First-principles data

At the r2SCAN meta-GGA level, Zn3BN3 in P21/c shows an enthalpy of formation of -0.21 eV atom⁻¹.
At the r2SCAN meta-GGA level, YTi4N5 in P21/m shows an enthalpy of formation of -1.86 eV atom⁻¹.
At the r2SCAN meta-GGA level, Sr4O3 in P4mm shows an enthalpy of formation of -2.52 eV atom⁻¹.
At the r2SCAN+rVV10 level, InGe2As in I-42d shows an enthalpy of formation of 0.05 eV atom⁻¹.
At the r2SCAN meta-GGA level, Ca3NbO6 in P21 shows an enthalpy of formation of -3.00 eV atom⁻¹.
At the r2SCAN+rVV10 level, LaHfSbO5 in C2/m shows an enthalpy of formation of -3.01 eV atom⁻¹.
According to DFT (PBEsol), TiV2Si in P42/mmc has an enthalpy of formation of -0.46 eV atom⁻¹.
According to r2SCAN+rVV10, Hf2TiO3 in P-62m has an enthalpy of formation of -2.82 eV atom⁻¹.
According to r2SCAN+rVV10, Au2IrWSe6 in P21/m has an enthalpy of formation of -0.24 eV atom⁻¹.
At the r2SCAN meta-GGA level, InMo3N5 in P-1 shows an enthalpy of formation of -0.40 eV atom⁻¹.
At the r2SCAN meta-GGA level, orthorhombic gallium iron oxide shows an enthalpy of formation of -1.87 eV atom⁻¹.
At the r2SCAN+U level, MnAlZrO5 in P21/c shows an enthalpy of formation of -3.08 eV atom⁻¹.
At the r2SCAN meta-GGA level, YMnGa in P4/nmm shows an enthalpy of formation of -0.52 eV atom⁻¹.
At the r2SCAN meta-GGA level, Ba3Sc2P4 in I41/acd shows an enthalpy of formation of -1.36 eV atom⁻¹.
At the r2SCAN+rVV10 level, RePdP2 in Pmn21 shows an enthalpy of formation of -0.32 eV atom⁻¹.
At the r2SCAN meta-GGA level, Rb2K2ZrPo4 in P-42c shows an enthalpy of formation of -1.06 eV atom⁻¹.
At the r2SCAN meta-GGA level, ZnHf2O5 in Cmc21 shows an enthalpy of formation of -3.11 eV atom⁻¹.
As measured, HgS (P3121) has a formation enthalpy of -58 kJ/mol (α). At the r2SCAN+rVV10 level, cinnabar (mercury(II) sulfide) in P3121 shows an enthalpy of formation of -0.24 eV atom⁻¹.
At the r2SCAN+rVV10 level, CrNbRuSe6 in R3m shows an enthalpy of formation of -0.68 eV atom⁻¹.
At the r2SCAN meta-GGA level, Th2OsS in Cmcm shows an enthalpy of formation of -1.16 eV atom⁻¹.
At the r2SCAN meta-GGA level, Ti4IrN3 in P63/mmc shows an enthalpy of formation of -1.62 eV atom⁻¹.
At the r2SCAN+rVV10 level, Ir2MoO7 in P-1 shows an enthalpy of formation of -1.38 eV atom⁻¹.
At the r2SCAN meta-GGA level, Co3Pt in P4/mmm shows an enthalpy of formation of -0.03 eV atom⁻¹.
According to r2SCAN+rVV10, HgThMoSe6 in P-62c has an enthalpy of formation of -0.64 eV atom⁻¹.
At the r2SCAN meta-GGA level, MoFeGe in Pnma shows an enthalpy of formation of -0.02 eV atom⁻¹.
At the r2SCAN meta-GGA level, YCo3Ti2N4 in P1 shows an enthalpy of formation of -1.06 eV atom⁻¹.
At the r2SCAN+U level, MgNiO2 in Fd-3m shows an enthalpy of formation of -2.14 eV atom⁻¹.
According to r2SCAN+U, Li2Sr12Mn4Ru3O27 in P3 has an enthalpy of formation of -2.53 eV atom⁻¹.
According to r2SCAN+rVV10, SrAgBi in Pnma has an enthalpy of formation of -0.71 eV atom⁻¹.
According to r2SCAN+U, Pr3CoO6 in Cmc21 has an enthalpy of formation of -3.05 eV atom⁻¹.
At the r2SCAN+U level, NaCr2Tc4O5F13 in C2 shows an enthalpy of formation of -2.44 eV atom⁻¹.
At the r2SCAN+rVV10 level, InGa3Se6 in P1 shows an enthalpy of formation of -0.68 eV atom⁻¹.